Simulation summary

Within PBEsol, rhombohedral Lu2AsBi [R-3m, rhombohedral] (under biaxial strain of +1.2% in the (0001) plane) is found to have a volume of 25.5 Å³ per atom.